With r2SCAN with semicore states, we obtain for an O atom (bonded to 1 In, 1 Ga and 1 Zn at 1.81 to 2.12 Å) in amorphous 2:2:1 indium-gallium-zinc oxide (non-defective cell, melt-quench realization 3) (remark: such values missed their lab check; a learned potential made the glass) an electric quadrupole coupling constant C_Q of the O-17 nucleus of 4.98 MHz.
With r2SCAN+rVV10, we obtain for the band of the bend of OH bonded to two Al (the highest in wavenumber of 4 such; 6 modes per cell) at the reacting site before the step O-H* + O-MoF5* → (O)2MoF4* + HF (earlier: MoF6 binds at O-H and loses F as HF) on hydroxyl-terminated α-Al₂O₃(0001) (15.3 μ-OH/nm²) (lateral cell size 1.4 nm²) (remark: such values missed their lab check in r2SCAN+rVV10) a harmonic wavenumber of the lowest mode in the band of 910 1/cm and a position of the band's highest-lying mode in the harmonic approximation of 994 1/cm.
Calculations on AlH(CH₃)₂Cl* + TiCl₃* -> Al(CH₃)₂Cl* + TiHCl₃* on γ-TiAl(110) with Al termination with rev-vdW-DF2 (remark: this method puts whole depositions too far uphill; a bond is so stretched that an adsorbate may be little more than its pieces) yield a ΔE_rxn (species adsorbed separately) of -0.47 eV.
With r2SCAN + SOC, we obtain for LuB₂C₂ [P4/mbm] (r²SCAN geometry) a Fermi velocity averaged over the Fermi surface of 8.71 ×10⁵ m/s.
Calculations on the Sn_Ga–Oᵢ complex in InGaZnO₄ [P2/m] (Ga and Zn ordered in rows, charge -1, Cs symmetry, local vibrational mode: the highest of 2 found about its light atoms, mainly a stretch of Sn-O) with PBEsol at r2SCAN's lattice (remark: its lab check passed, but had no case like this; further local modes may be missing) yield a harmonic vibrational frequency of 805 1/cm.
Calculations on Cu_Ta in Ta₃N₅ [Cmcm] (site 8f (6 × N, mean bond length 2.09 Å)) with r2SCAN meta-GGA yield a nearest-neighbour Cu–N distance, charge state -4 of 1.90 Å and a distance of the Cu atom from the lattice site, charge -4 of 0.22 Å.
With RPBE//rev-vdW-DF2, we obtain for CNH* dissociation into NH* and C* on Ni(111) (remark: not checked against measurements) a ΔE_rxn (species adsorbed separately) of 0.46 eV.
Calculations on gas-phase negative ion formation via e⁻ + AsOCl₃ → AsOCl₂ + Cl⁻ with PBE0-D3(BJ)//ωB97X-D3(BJ) (remark: not checked against measurements) yield a thermodynamic threshold (T = 0 K) of -0.73 eV.
Calculations on a Ga atom (bonded to 4 O; 2.71 Å from the defect) at an O vacancy holding one H (charge -1; as H on metal; the missing O was bonded to 3 In and 1 Ga; nearest metals In at 1.6 Å, In at 1.7 Å, In at 2.5 Å, In at 3.3 Å and In at 3.4 Å) in amorphous 4:1:1 indium-gallium-zinc oxide with r2SCAN meta-GGA (remark: such values missed their lab check; a learned potential made the glass; it may ionize in a larger cell; metals trap two of the electrons, and in HSE06 such forms are almost never as stable as charge +1) yield a ⁷¹Ga C_Q of 22.0 MHz and a quadrupolar asymmetry of 0.30.
Calculations on an isolated pair of neutral Zr and Te atoms (lowest electronic state found, relative to the separate atoms) with scalar-relativistic r2SCAN (remark: not checked against measurements; r2SCAN's free Zr atom has a configuration that isn't the lowest in CCSD(T)) yield an energy relative to the separated atoms at R = 1.1 Å of 170.2 eV, an energy relative to the separated atoms at R = 1.2 Å of 116.1 eV, an energy relative to the separated atoms at R = 1.3 Å of 79.11 eV, an energy relative to the separated atoms at R = 1.4 Å of 53.71 eV, an energy relative to the separated atoms at R = 1.5 Å of 35.94 eV and an energy relative to the separated atoms at R = 1.6 Å of 23.84 eV.
With r2SCAN meta-GGA, we obtain for HfO₂:Sc (Pca2₁, 6.25% cation-site substitution, 1.56% of O sites vacant for charge balance) ((111) thin film under 0% epitaxial strain, equal biaxial, one Hf₃₀Sc₂O₆₃ SQS supercell, single-domain, Cartesian 1 along the longest lattice vector of the polar cell, 3 along +P with fluorite as the zero of polarization) (remark: not checked against measurements) a C11 of 377 GPa, a C22 of 403 GPa, a C33 of 407 GPa, a C23 of 132 GPa, a C13 of 110 GPa and a C12 of 146 GPa.
With r2SCAN meta-GGA, we obtain for OsAl(110) (CsCl structure type) covered by a thin melt-quenched SiO₂ overlayer (38 atoms/nm² layer, averaged over 2 samples, 102 Å² surface cell) (remark: not checked against measurements; a learned potential made the layer; the bare face reconstructs in this cell) a k∥-conserving fraction of electron reflection of 0.41 and a fraction of electrons reflected into a different band of 0.46.
With CCSD(T)//ωB97X-D3(BJ), we obtain for gas-phase H₂ activation by Pt(CH₃)₂(CO) through oxidative addition to yield PtH₂(CH₃)₂(CO) (remark: the same calculation in ωB97M-V missed its lab check on activation energies; strong spin-orbit coupling is left out; its basis overbinds saddles with such heavy atoms, so the barrier is probably too low) a relative enthalpy of the triplet transition state for step 2 of 2 at 298 K (separated reactants = 0) of 200.9 kJ/mol.
With rev-vdW-DF2 on r2SCAN+rVV10 geometries, we obtain for an Sn adatom on suspended graphene containing a divacancy (DV) (remark: the same calculation in r2SCAN+rVV10 missed its lab check; the highest hop lies on one face, not in the crossing) a ΔETS for atom permeation, referenced to the gas-phase atom of -1.81 eV and a transition-state energy of through-layer migration, adatom on the pristine layer as reference of -1.34 eV.
Calculations on the gas-phase dissociation FeCpCl(CO)⁻ → FeCl(CO) + Cp⁻ with ωB97M-V//ωB97X-D3(BJ) (remark: not checked against measurements; a ground state's spin is unsure) yield an E_diss at 0 K of 2.47 eV.
Calculations on near-interfacial V_O in an amorphous HfO₂/InGa₃Zn₂O₈ bilayer, both layers amorphous (at a depth of 5.5 Å in amorphous HfO₂ from interface 2, 4-fold coordinated by Hf) with HISS (remark: one site in one model; a nearby site is lower; a lower state of another sort isn't counted; a lower structure may be missing; the same calculation in HSE06 missed its lab check) yield a +2/+1 trap level above the valence band edge of amorphous InGa₃Zn₂O₈ of 3.58 eV.